formula	symmetry	case	functional	remark	result
In/Nb(110), single adatom at a close-packed step	-	-	transition-state theory on RPBE with PBEsol's prefactor	the same calculation in r2SCAN+rVV10 missed its lab check on barriers; the slab's magnetism may be an artefact	step-down hop rate per path at 25 °C 18000 s⁻¹; step-down hop rate per path at 100 °C 730000 s⁻¹; step-down hop rate per path at 250 °C 5e+07 s⁻¹; step-down hop rate per path at 400 °C 5.1e+08 s⁻¹
near-interface P vacancy, HfO$_{2}$ on In-terminated (001) InP	-	2.0 Å into the InP from interface 2, the lower cation-terminated (001) face of InP against HfO2, at a site bonded to 4 In	HSE06 hybrid DFT	one site in one model	integrated spin density in charge state -4 1 μ_B; shortest In-In distance across the vacancy in charge state -4 2.85 Å; Hirshfeld spin population of the most spin-polarized atom, In, charge state -4 0.33 μ_B
baddeleyite-type hafnium oxide	-	Ir at an interstitial site ($\mathrm{Ir_{i}}$), charge +2, spin 1/2, about Ci symmetry, nucleus: Hf with 7 O at 2.04 to 2.25 Å and 1 Ir at 2.58 Å, 2.58 Å from the atom with the most spin, mean of 2 alike	PBEsol on HSE06 geometries	-	Voronoi spin population of the atom -0.003 electrons
Mn diffusion along the Σ9 (111)/(-1-15)[1-10] asymmetric tilt grain boundary in fcc Cu	-	-	RPBE	the same calculation in r2SCAN missed its lab check; metastable, as the host can rebuild around the defect	energy of the segregated solute minus that at its most stable site in bulk Cu -0.17 eV
a single Zn adatom at an A step (with a square microfacet) of Re(0001)	-	-	transition-state theory on PBEsol with r2SCAN+rVV10's prefactor	the same calculation in r2SCAN+rVV10 missed its lab check on barriers	ledge-diffusion hop rate per path along the step bottom at 25 °C 13000 s⁻¹; ledge-diffusion hop rate per path along the step bottom at 100 °C 710000 s⁻¹; ledge-diffusion hop rate per path along the step bottom at 250 °C 6.8e+07 s⁻¹; ledge-diffusion hop rate per path along the step bottom at 400 °C 8.5e+08 s⁻¹
HfO$_{2}$:(Al,Nb) in the polar Pca2₁ phase, on 6.25% and 6.25% of cation sites respectively	-	clamped to the polar phase's (001) plane at +2% biaxial strain, in its own lowest orientation, one quasi-random Hf28Al2Nb2O64 cell	DFT-LDA	not checked against measurements	min(a$_{pc}$, b$_{pc}$, c$_{pc}$) 4.885 Å; intermediate pseudocubic lattice constant 5.040 Å; length of the longest pseudocubic cell edge 5.282 Å
HfSiO$_{4}$ (hafnium silicate)	I4$_{1}$/amd, no. 141	F incorporated on the O sublattice complexed with N incorporated on the O sublattice ($\mathrm{F_{O}}$–$\mathrm{N_{O}}$), charge -1, spin 1/2, about Cs symmetry, nucleus: N with 1 Si at 1.63 Å and 2 Hf at 2.06 to 2.08 Å, part of the defect, 1.63 Å from the atom with the most spin	HSE06 hybrid DFT	this charge is never the stable one	¹⁴N isotropic hyperfine coupling constant 21.0 MHz; nitrogen-14 anisotropic hyperfine parameter (A∥ − a)/2 3.79 MHz; e²Qq/h (¹⁴N) 0.53 MHz; asymmetry of the EFG tensor 0.70; Voronoi spin population of the atom 0.066 electrons; s-orbital spin population in the atom's PAW sphere 0.007 electrons
amorphous InGaZnO$_{4}$ surface model (OH coverage = 6.9 nm⁻²)	-	band of the symmetric Sn-C stretch of CH3 bonded to Sn (one mode per cell) at the reacting site after the step O-SnMe3* + H2O → O-SnMe2(OH)* + CH4 (earlier: SnMe4 binds at O-H and loses Me as CH4), 1.2 nm² cell	DFT (PBEsol)	not checked against measurements; one small patch, and a learned potential made the glass; another conformer than in r2SCAN+rVV10; the product may have lower forms	infrared band strength per cell for out-of-plane polarisation 4.0 km/mol